{"compound": "AlCo₂Zr₂", "space_group": "C2/m", "method": "PBEsol+DMFT", "largest lasting moment of a d shell in the paramagnet [μB]": 0.129, "largest instantaneous moment of a d shell [μB]": 1.429, "mass enhancement of the quasiparticles": 1.156}
{"compound": "NiPd", "space_group": "C2/m", "system": "(001) slab, 13.0 Å thick layer", "method": "DFT (PBEsol)", "density of states within about 0.2 eV of the Fermi level [states/eV per atom]": 1.569, "spin polarisation near the Fermi level [%]": -75.58, "largest spin moment on one atom [μB]": 0.829}
{"compound": "ZrTe3", "space_group": "P21/m", "method": "r2SCAN+D3(BJ)", "formation energy [eV/atom]": -0.83}
{"compound": "InGa2As3", "space_group": "Pmm2", "system": "Pb substituting for Ga (site 2 of 3), 1 in 8", "method": "r2SCAN meta-GGA", "theoretical gap between filled and empty levels [eV]": 0.000}
{"compound": "CdS (cadmium sulfide)", "space_group": "R3m", "system": "(112̄0) slab, 10.3 Å thick layer", "method": "DFT (PBEsol)", "surface energy [J/m2]": 0.41}
{"compound": "CaGa2Al2", "space_group": "P4/nmm", "system": "(100) surface, 4.3 Å film", "method": "HSE06 hybrid DFT", "remark": "doubtful", "density of states within about 0.2 eV of the Fermi level [states/eV per atom]": 0.222}
{"compound": "BiNi₂SbO₈", "space_group": "Imm2", "method": "r2SCAN meta-GGA", "volume [Å³/atom]": 11.1}
{"compound": "Sn₂Si₇C", "space_group": "R3m", "system": "(112̄0) slab, 7.7 Å thick layer", "method": "DFT-LDA", "surface energy [J/m2]": 1.39}
{"compound": "Na4OI2", "space_group": "I4/mmm", "system": "(100) surface, 11.6 Å film", "method": "r2SCAN meta-GGA", "surface energy [J/m2]": 0.31}
{"compound": "cubic perovskite BaMoO3", "space_group": "Pm-3m", "system": "Ge substituting for Mo, 14.3% Ge", "method": "MGGAC", "density of states within about 0.4 eV of the Fermi level [states/eV per atom]": 0.337}
{"compound": "Ta₂Si (ditantalum silicide)", "space_group": "Pnma", "system": "neutral silicon-on-tantalum antisite (SiTa) (9-fold site), 24-atom supercell, Si-rich conditions", "method": "r2SCAN meta-GGA", "formation energy [eV]": 1.86}
{"compound": "NiPdTaTe₃", "space_group": "P2₁/m", "system": "atomically thin sheet, 2 monolayers", "method": "HSE06+D3(BJ)", "density of states within about 0.2 eV of the Fermi level [states/eV per atom]": 0.210}
{"compound": "Mo₂TiS₅Se", "space_group": "Cm", "system": "atomically thin sheet, 1-layer-thick film", "method": "rVV10", "remark": "doubtful", "ionization energy [eV]": 6.04}
{"compound": "SrMgZn2Ge2", "space_group": "P-3m1", "system": "(11-20) surface, 10.7 Å film", "method": "HSE06 hybrid DFT", "theoretical band gap [eV]": 0.00}
{"compound": "BaPd2Al5", "space_group": "Immm", "system": "(010) surface, 14.6 Å film", "method": "PET-MAD-S 1.6 (machine-learned potential)", "surface energy [J/m2]": 1.22}
{"compound": "CdLi₂Ge", "space_group": "Fm3̄m", "system": "(110) slab, 4.5 Å thick layer", "method": "PET-MAD-S 1.6 (machine-learned potential)", "surface energy [J/m2]": 0.52}
{"compound": "Sc2BiSbTe6", "space_group": "Cm", "system": "neutral Sc vacancy (site 1 of 2), 30-atom cell, from the pure elements", "method": "SCAN+rVV10", "remark": "doubtful: it includes the strain energy of another functional's geometry", "formation energy [eV]": 5.19}
{"compound": "Pb₄Li₄YGdCa₂", "space_group": "C2/m", "method": "PET-OMat-S (machine-learned potential)", "bulk modulus [GPa]": 36}
{"compound": "NbZr₃N₃", "space_group": "Cmcm", "system": "(001) slab, 11.5 Å thick layer", "method": "HSE06 hybrid DFT", "work function [eV]": 2.95}
{"compound": "PdCs₂H₆", "space_group": "Fm3̄m", "method": "PET-MAD-S 1.6 (machine-learned potential)", "shear modulus (Hill average) [GPa]": 3.59, "Young's modulus (Hill average) [GPa]": 9.76, "elastic constant C11 [GPa]": 17.64, "elastic constant C12 [GPa]": 8.52, "elastic constant C44 [GPa]": 3.06, "Poisson's ratio (Hill average)": 0.359}
{"compound": "MnAu3", "space_group": "P63/mmc", "method": "r2SCAN meta-GGA", "remark": "not the ground state", "volume [Å³/atom]": 17.0}
{"compound": "Fe2IrRh3Pt3", "space_group": "Cm", "method": "MACE-MPA-0 (machine-learned potential)", "remark": "not the ground state", "transverse speed of sound in a polycrystal [km/s]": 2.766, "elastic Debye temperature [K]": 378.6}
{"compound": "Rh₂CoFe₅", "space_group": "I4/mmm", "method": "DFT (PBEsol)", "energy of mixing from Fe5Rh3 and Fe5Co3 in the Im-3m structure [meV/atom]": 17.12, "shear modulus (Hill average) [GPa]": 99.19, "Young's modulus (Hill average) [GPa]": 257.7, "highest zone-centre vibration of the computed cell [cm⁻¹]": 322.9, "Poisson's ratio (Hill average)": 0.299, "longitudinal speed of sound in a polycrystal [km/s]": 6.104}
{"compound": "CrIn₂TeO₈", "space_group": "Cmmm", "method": "DFT (PBEsol)", "bulk modulus [GPa]": 180}